DFT results

optB88-vdW//rev-vdW-DF2 gives the reaction MoO2Br2(g) + H2(g) → Mo(s) + O2(g) + 2 HBr(g) (remark: this method missed its lab check, putting depositions too far uphill) a ΔE_elec of reaction of 5.74 eV, a reaction free energy at 200 °C with each gas at 1 bar of 5.06 eV, a reaction free energy at 300 °C with each gas at 1 bar of 4.92 eV and a reaction free energy at 400 °C with each gas at 1 bar of 4.79 eV.